{"formula": "AuCrNiS3", "sg": "P3m1, trigonal", "xc": "r²SCANh", "r²SCANh bandgap E_g [eV]": 1.81, "E_g,dir − E_g (r2SCANh) [eV]": 0.04}